Simulation summary

compound; symmetry; system; lab value; functional; result
Al3As3GaIn2P3; P1, no. 1; -; -; DFT-r2SCAN; "unit-cell edge length a 4.018 Å; cell length b 6.631 Å; length of lattice vector c 10.68 Å; D_calc 4.148 g/cm³; mean nearest-neighbour (NN) spacing 2.438 Å; Ga–neighbour distance averaged over the 4 closest atoms 2.434 Å"
coesite (O2Si); -; Li-on-Si substitution (site 1 of 2), site fraction 1/8; -; DFT-r2SCAN; "unit-cell edge length a 7.649 Å; cell length b 12.75 Å; length of lattice vector c 7.575 Å; average bond length at the dopant site (4 nearest neighbors) 1.891 Å; relative change in volume per atom 9.575 %"
CHfRu3; Pm-3m, no. 221; -; -; DFT-r2SCAN; unit-cell edge length a 4.060 Å
In4Al4S7I; Cm; far pair; -; DFT-PBEsol; "unit-cell edge length a 13.41 Å; cell length b 12.02 Å; length of lattice vector c 10.44 Å; d_min(I–I) 6.010 Å"
In3N8Sc4Y; P2/m, no. 10; -; -; DFT-r2SCAN; "unit-cell edge length a 7.919 Å; cell length b 3.273 Å; length of lattice vector c 8.033 Å"
Cu2NiSn4; R-3m, no. 166; Fe-on-Cu substitution, site fraction 1/8; -; DFT-r2SCAN; "unit-cell edge length a 4.212 Å; length of lattice vector c 26.54 Å; average bond length at the dopant site (8 nearest neighbors) 2.696 Å; relative change in volume per atom -0.045 %"
CoFe5Pt4; Pmmm, no. 47; -; -; DFT-r2SCAN; "unit-cell edge length a 2.748 Å; cell length b 3.590 Å; length of lattice vector c 13.68 Å; D_calc 13.76 g/cm³; mean nearest-neighbour (NN) spacing 2.602 Å; Pt–neighbour distance averaged over the 12 closest atoms 2.691 Å"
CdZn3Se4; P-4m2; Sb substituting for Zn (site 1 of 2), 8.33% Sb; -; DFT-r2SCAN; "unit-cell edge length a 4.135 Å; length of lattice vector c 11.71 Å; average bond length at the dopant site (4 nearest neighbors) 2.805 Å; relative change in volume per atom 3.667 %"
Ba3La4O9; R3; P substituting for O (site 3 of 3), 1 in 18; -; DFT-r2SCAN; "unit-cell edge length a 6.424 Å; length of lattice vector c 27.46 Å; average bond length at the dopant site (4 nearest neighbors) 3.039 Å; relative change in volume per atom 2.827 %"
F4Pd; Fdd2, no. 43; O-on-F substitution (1-fold site), 12.5% O doping; -; DFT-r2SCAN; "unit-cell edge length a 9.206 Å; cell length b 9.357 Å; length of lattice vector c 5.940 Å; d_avg (doped site to nearest atom) 1.836 Å; relative change in volume per atom 2.286 %"
CrNa2O4; I-42m, no. 121; -; CrNa2O4 (orthorhombic, Cmcm): density 2.723 g/cm³ (298 K); DFT-HSE06; "unit-cell edge length a 5.502 Å; length of lattice vector c 8.164 Å; D_calc 2.177 g/cm³; mean nearest-neighbour (NN) spacing 1.825 Å; shortest nearest-neighbor distance 1.627 Å"
Pt5Sr; P6/mmm, no. 191; -; a = 5.397, c = 4.364 Å (Cu5Ca type, X-ray diffraction); DFT-r2SCAN; "unit-cell edge length a 5.445 Å; length of lattice vector c 4.365 Å"